substrate-free ZrO2 film with a thickness of 4 cation layers, cut parallel to the (011) plane of the polar Pca21 crystal, polar axis along c, 3 H2O adsorbed on each surface and 1 H⁺ transferred from the positive to the negative surface per 38 Å² cell | PBEsol on r2SCAN+rVV10 geometries (remark: not checked against measurements) | E_surf (mean of both faces, relative to the crystal and free H2O at 0 K): -0.2 J/m^2 | excess energy over the bulk monoclinic (P21/c) polymorph and free H2O molecules at 0 K: -95.2 meV per cation | E(parent bulk) − E(monoclinic P21/c bulk): 52.3 meV per cation
unsupported (100) nanosheet comprising 6 cationic layers of orthorhombic Pbcn-HfO2, 4.9 x 5.7 x 5.2 Å reference cell for hkl, uncovered surfaces | r2SCAN on r2SCAN+rVV10 geometries (remark: not checked against measurements) | E_surf (mean of both faces): 2.1 J/m^2 | energy with respect to the bulk monoclinic (P21/c) phase: 746.6 meV per cation | E(parent bulk) − E(monoclinic P21/c bulk): 92.7 meV per cation | absolute value of the vacuum-level discontinuity across the film: 0.00 eV
substrate-free Hf0.5Zr0.5O2 film with a thickness of 4 cation layers, cut parallel to the (001) plane of the polar Pca21 crystal, polar direction c, Hf/Zr/Hf/Zr plane sequence, 1×2 slab cell, O²⁻ addition (positive face) and removal (negative face), 1 of each per 53 Å² cell | r2SCAN+rVV10 (remark: not checked against measurements; it may have no barrier to the lower form; only metastable) | E_surf (mean of both faces): 2.2 J/m^2 | energy with respect to the bulk monoclinic (P21/c) phase: 964.7 meV per cation | energy relative to the most stable structure found for this film: 113 meV per cation | vacuum level offset ΔE_vac (positive polar face minus negative polar face): 0.72 eV